Calculated properties

formula	symmetry	case	functional	remark	formation energy with Fermi level in mid gap [eV]
chalcopyrite SnCdP2	-	P vacancy defect (Vac(P)), defect formation energy minimized over growth conditions	r2SCAN+rVV10 with HSE06 band edges	-	1.42
stibnite Sb2S3	-	Sb-site Al (Al(Sb)), growth environment most conducive to this defect, lattice site 4c (0.35, 0.25, 0.97)	r2SCAN+rVV10 with HSE06 band edges	further charges may be stable	0.68
tetragonal MoZnSr2O6	-	Sr-site Li (Li(Sr)), defect formation energy minimized over growth conditions	r2SCAN with HSE06 band edges	further charges may be stable	1.80
SnGeTe2	R3m	interstitial Ge, in the growth that favours it most	r2SCAN+rVV10 with HSE06 band edges	further charges may be stable	0.83
stannite-type CdCu2GeTe4	-	Ge-site Sb (Sb(Ge)), defect formation energy minimized over growth conditions	r2SCAN+rVV10 with HSE06 band edges	-	0.91
Mg4ZrN4	P-1	Co on Zr's site, in the growth that favours it most	r2SCAN with HSE06 band edges	-	2.06
β-MoMgO4	-	O-site F (F(O)), Wyckoff site 8j, x = 0.14, y = 0.36, z = 0.61, optimal growth conditions for forming the defect	r2SCAN with HSE06 band edges	-	0.54
monoclinic ZnCu2SiTe3S	Cm	Si-site P (P(Si)), defect formation energy minimized over growth conditions	r2SCAN with HSE06 band edges	-	1.83
LiTa3O8	C2/c	interstitial Li, in the growth that favours it most	r2SCAN with HSE06 band edges	further charges may be stable	-0.84
RbPaS3	Pm-3m	Ni on Pa's site, in the growth that favours it most	r2SCAN+rVV10 with HSE06 band edges	-	1.48
kesterite SnZnAg2Te4	-	H interstitial defect (H(i)), defect formation energy minimized over growth conditions	r2SCAN+rVV10 with HSE06 band edges	-	1.70
tetragonal Bi4AgF13	I-4	Bi antisite on the Ag site (Bi(Ag)), defect formation energy minimized over growth conditions	r2SCAN with HSE06 band edges	further charges may be stable	1.99